methylated amorphous SiO2 (a model of SiOCH), with 2.8 Si-CH3 and 1.4 OH per nm², reaction O-H* + MoCl5 → O-MoCl4* + HCl, 1.45 nm² cell, gas at 10 Pa / transition-state theory on optB88-vdW//r2SCAN+rVV10 (remark: not checked against measurements; one patch of a glass that a learned potential made; the slab may have a lower form) / Arrhenius activation energy of desorption of the gaseous product (250 °C) 0.28 eV / log10 of the rate constant of desorption of the gaseous product in s⁻¹ (250 °C) 11.3